DFT results

DFT-r2SCAN gives Co6P4Zr (P-6m2, hexagonal) a lattice parameter a of 6.441 Å, a lattice parameter c of 3.448 Å, a density of 7.623 g cm⁻³, a mean distance to the closest neighbouring atom of 2.241 Å, a shortest P–X distance (X in the first shell) of 2.166 Å and a maximum first-shell bond length around phosphorus of 2.317 Å.

DFT-PBEsol predicts that Sc4CoPt3 (Pmm2) has a formation energy of -0.92 eV per atom.

EAM (force field) gives Co3FeNi3 (R3m, rhombohedral) a B_0 of 169 GPa.

RPA@r2SCAN gives CO2 (P42/mnm) (started as P41212) a ΔE relative to P42/mnm of 0.88 meV per atom.

PET-MAD-S 1.6+D3(BJ) (machine-learned potential) gives HfS3 (hafnium trisulfide) (Cmcm, orthorhombic) a V/N of 20.7 Å³/atom.

DFT-r2SCAN gives AlCuNi (Imma, orthorhombic) a V/N of 12.3 Å³/atom.

EAM (force field) gives Mo5Ta3 (Imm2, orthorhombic) a V/N of 16.4 Å³/atom.

r2SCAN+rVV10 gives diindium pentatelluride(II) a calculated lowest direct band-gap energy E_dir of 1.214 eV.

MEAM (force field) gives Al4CoNi3 (Pmmm, orthorhombic) (+2% biaxial strain parallel to (100)) an elastic strain energy of 5.232 meV per atom and an average in-plane stress (tensile positive) of 2.945 GPa.

r2SCAN+D3(BJ) predicts that AsSe (arsenic monoselenide) (P21/c, monoclinic) (under 4 GPa pressure) has a maximum first-shell bond length around selenium of 2.417 Å and a volumetric change of -14.77 %.

rVV10 gives SiClF3 (trifluorochlorosilane) (Cmc21, orthorhombic) (under 4 GPa pressure) (remark: without LO-TO splitting) a highest phonon wavenumber at q = 0 (without LO–TO splitting) of 935 cm-1.

DFT-PBEsol predicts that Ag4HfZn (F-43m, cubic) (fixed HfLi4Zn cell) has a density of states within about 0.2 eV of the Fermi energy of 0.261 states/eV per atom.

rVV10 gives C12H10Cl2CdN2O4 (P-1, triclinic) an electron effective mass of 5.72 m_e.

DFT-r2SCAN predicts that LaCoSi (P4/nmm) has a magnetization M of 0.11 μ_B/atom.

PET-OMat-S+D3(BJ) (machine-learned potential) gives OsCl4 (osmium tetrachloride) (Cmmm, orthorhombic) (-1% biaxial strain parallel to (001)) a V/N of 23.0 Å³/atom.

HSE06+D3(BJ) gives C3H5F5NNb (Pna21) (remark: without LO-TO splitting) a highest phonon wavenumber at q = 0 (without LO–TO splitting) of 3192 cm-1.